hexagonal VCuNi (space group P-6m2), same cell size and shape as VPtNi by HSE (remark: doubtful) -> largest spin moment on one atom 0.834 μB